{"formula": "Ru4Zn2SnGe", "sg": "P4/mmm", "case": "Sb substituting for Sn, 1 in 4", "xc": "PET-OMat-S (machine-learned potential)", "substitution energy [eV]": -0.2}
{"formula": "Hg2Mg2Zn2SSe5", "sg": "#8", "xc": "LDA", "remark": "doubtful: it includes the strain energy of another functional's geometry", "formation energy [eV per atom]": -0.7}
{"formula": "Mg6AuZn", "sg": "#139", "xc": "r2SCAN", "lattice constant a [Å]": 4.594, "lattice constant c [Å]": 15.04, "density [g/cm³]": 4.271, "mean distance to the nearest neighbour [Å]": 2.888, "shortest distance between two atoms [Å]": 2.804}
{"formula": "CsTl2H3F6", "sg": "#12", "xc": "optPBE-vdW", "remark": "doubtful: it includes the strain energy of another functional's geometry", "energy of mixing from CsHF2 and TlHF2 in the R-3m structure [meV/atom]": -1.186}